Simulation summary

Q: What does r²SCAN on HSE06 geometries give for the P_{N}-Fe_{Ga} complex in gallium nitride GaN (charge -1, spin 2, about Cs symmetry, nucleus: Ga with 4 N at 1.90 to 1.96 Å, 3.27 Å from the atom with the most spin, mean of 2 alike)?
A: The quadrupole coupling eQVzz/h of ⁶⁹Ga is -15.5 MHz and the net spin on the atom (in its Voronoi cell) is 0.006 electrons.

Task: estimate the DD-PBE0 on HSE06 geometries result for K on Ga's site in β-Ga2O3 in C2/m (charge -1, spin 1/2, on the Ga site with 6 O at a mean 2.00 Å, about C1 symmetry, nucleus: Ga with 6 O at 1.94 to 2.08 Å, 4.13 Å from the atom with the most spin) (remark: this charge is never the stable one).
Answer: quadrupole coupling eQVzz/h of ⁶⁹Ga 11.0 MHz and net spin on the atom (in its Voronoi cell) 0.001 electrons